At the DFT-r2SCAN level, Au substituting for Mg in Mg2Cu3P (space group P63/mmc) (1 in 12) shows a substitution energy of 0.11 eV.

At the DFT (LDA) level, a Ga atom occupying a Zn lattice site (Ga$_{\mathrm{Zn}}$) (site 1 of 5) in CdZn$_5$SSe$_5$ (space group P3m1) (site fraction 1/15) (remark: doubtful: it includes the strain energy of another functional's geometry) shows a substitution energy of 1.30 eV.

At the DFT (LDA) level, Zn substituting for Ga (site 1 of 2) in Ga3AlP4 (space group C2221) (1 in 12) (remark: doubtful: it includes the strain energy of another functional's geometry) shows a substitution energy of 0.92 eV.

At the rev-vdW-DF2 level, Au substituting for Ti in TiS (space group P63/mmc) (1 in 18) (remark: doubtful: it includes the strain energy of another functional's geometry) shows a substitution energy of 4.24 eV.

According to DFT (LDA), an As atom occupying a Se lattice site (As$_{\mathrm{Se}}$) (site 1 of 2) in In$_4$S$_3$Se$_2$Te (space group Cm) (site fraction 1/6) (remark: doubtful: it includes the strain energy of another functional's geometry) has a substitution energy of 1.44 eV.

According to DFT-r2SCAN, a Hg atom occupying a Zn lattice site (Hg$_{\mathrm{Zn}}$) (site 1 of 3) in Mg$_2$Zn$_5$O$_7$ (space group Imm2) (site fraction 1/10) has a substitution energy of 3.05 eV.

At the DFT-PBEsol level, an Y atom occupying a Hf lattice site (Y$_{\mathrm{Hf}}$) in Hf$_3$Zn$_3$N (space group Fd-3m) (site fraction 1/12) shows a substitution energy of 0.37 eV.

According to r2SCAN+rVV10, a Zn atom occupying an In lattice site (Zn$_{\mathrm{In}}$) in InCoF$_6$ (space group R-3) (site fraction 1/4) (remark: doubtful: the run may have ended in a false, metastable or unconverged electronic or spin state) has a substitution energy of 2.12 eV.

According to GAM, S substituting for Se (site 1 of 2) in Pd5Se4 (space group P21/c) (1 in 16) (remark: doubtful: it includes the strain energy of another functional's geometry) has a substitution energy of 0.13 eV.

According to DFT (LDA), a Sb atom occupying a P lattice site (Sb$_{\mathrm{P}}$) (site 2 of 2) in HgP$_2$ (space group Cm) (site fraction 1/24) (remark: doubtful: it includes the strain energy of another functional's geometry) has a substitution energy of 0.54 eV.

At the r2SCAN+D3(BJ) level, Ta substituting for Ag in chalcopyrite AgInSe2 (space group I-42d) (1 in 8) shows a substitution energy of 2.46 eV.

According to DFT-HSE06, an Al atom occupying a B lattice site (Al$_{\mathrm{B}}$) (next to 2 N) in B$_5$N$_2$P$_2$As (space group I-4m2) (site fraction 1/25) (remark: doubtful: it includes the strain energy of another functional's geometry) has a substitution energy of -0.17 eV.

According to DFT-PBEsol, Ge substituting for Ga in AuAg4Ga (space group Amm2) (1 in 6) has a substitution energy of 0.45 eV.

At the DFT (LDA) level, a Cl atom occupying a Te lattice site (Cl$_{\mathrm{Te}}$) in Cd$_2$SeTe (space group P3m1) (site fraction 1/9) (remark: doubtful: it includes the strain energy of another functional's geometry) shows a substitution energy of -0.26 eV.

According to BEEF-vdW, Pt substituting for Pd (site 2 of 3) in Ba2Pd4SnSb3 (space group C222) (1 in 12) (remark: doubtful: it includes the strain energy of another functional's geometry) has a substitution energy of 0.03 eV.

According to PET-OMat-S (machine-learned potential), a Cr atom occupying an Al lattice site (Cr$_{\mathrm{Al}}$) (next to 3 C) in Al$_6$C$_3$N$_2$ (space group R-3m) (site fraction 1/18) has a substitution energy of 1.05 eV.

According to DFT-PBEsol, a Ga atom occupying a Se lattice site (Ga$_{\mathrm{Se}}$) in Ni$_3$Se$_4$O$_{10}$Cl$_2$ (space group C2/m) (site fraction 1/8) (remark: not the ground state) has a substitution energy of -1.26 eV.

According to DFT-PBEsol, a Te atom occupying an At lattice site (Te$_{\mathrm{At}}$) (22-fold site) in BaH$_2$At (space group Cm) (site fraction 1/8) (remark: doubtful) has a substitution energy of 1.75 eV.

According to vdW-DF3-opt2, a P atom occupying a Te lattice site (P$_{\mathrm{Te}}$) (8-fold site) in Y$_7$Co$_2$Te$_2$ (space group Imm2) (site fraction 1/6) (remark: doubtful: it includes the strain energy of another functional's geometry) has a substitution energy of 0.04 eV.

At the DFT-HSE06 level, a Cl atom occupying a S lattice site (Cl$_{\mathrm{S}}$) in Mg$_4$STe$_3$ (space group Pmm2) (site fraction 1/4) (remark: doubtful: it includes the strain energy of another functional's geometry) shows a substitution energy of 1.60 eV.

According to DFT-PBEsol, Si substituting for C (next to 6 Ti) in Ti3TaGa2C2 (space group P3m1) (1 in 8) has a substitution energy of 3.48 eV.

At the PET-MAD-S 1.6 (machine-learned potential) level, a Pb atom occupying a Cd lattice site (Pb$_{\mathrm{Cd}}$) in B1 CdO (site fraction 1/16) shows a substitution energy of 0.71 eV.

According to DFT-PBEsol, a Sc atom occupying a Zr lattice site (Sc$_{\mathrm{Zr}}$) (15-fold site) in Zr$_3$AlN (space group Cmcm) (site fraction 1/18) has a substitution energy of 0.13 eV.

At the PET-MAD-S 1.6 (machine-learned potential) level, an In atom occupying a B lattice site (In$_{\mathrm{B}}$) in w-BN (space group P6$_3$mc) (site fraction 1/36) shows a substitution energy of 9.34 eV.

At the AM05 level, Hf substituting for Sn in L12 Ni3Sn (space group Pm-3m) (1 in 8) (remark: doubtful: it includes the strain energy of another functional's geometry) shows a substitution energy of -1.14 eV.

At the PET-OMat-S (machine-learned potential) level, a Hf atom occupying a Ta lattice site (Hf$_{\mathrm{Ta}}$) (site 2 of 4) in Ta$_4$Nb$_4$AsP$_7$ (space group Cm) (site fraction 1/8) shows a substitution energy of -0.47 eV.

According to DFT-PBEsol, a Ti atom occupying a Ca lattice site (Ti$_{\mathrm{Ca}}$) in Ca$_2$RhIn$_3$ (space group R-3m) (site fraction 1/8) has a substitution energy of 1.67 eV.

According to DFT-PBEsol, a Na atom occupying a Ba lattice site (Na$_{\mathrm{Ba}}$) in Ba$_3$NiO$_4$ (space group R-3c) (site fraction 1/12) has a substitution energy of 3.00 eV.

According to r2SCAN+rVV10, a Cu atom occupying a Rh lattice site (Cu$_{\mathrm{Rh}}$) in Ru$_5$Rh$_2$Al$_7$ (space group P2/m) (site fraction 1/4) (remark: doubtful: it includes the strain energy of another functional's geometry) has a substitution energy of 1.17 eV.

At the PET-OMAD-S+D3(BJ) (machine-learned potential) level, a Sn atom occupying a Sb lattice site (Sn$_{\mathrm{Sb}}$) (site 2 of 4) in In$_4$AlAsSb$_4$ (space group Imm2) (site fraction 1/12) shows a substitution energy of 0.64 eV.

At the DFT-PBEsol level, a S atom occupying an O lattice site (S$_{\mathrm{O}}$) (site 2 of 3) in orthorhombic BaSiO$_3$ (site fraction 1/24) shows a substitution energy of 2.94 eV.

At the MACE-MPA-0 (machine-learned potential) level, Sn substituting for Sb (next to 3 Pt) in Ba2PtCuSb2 (space group P-6m2) (1 in 8) shows a substitution energy of 0.60 eV.